Crystal; Space group; Functional; ΔHf [eV/atom]
Zr₆PtBi₂; P6̄2m, no. 189; r2SCAN; -0.6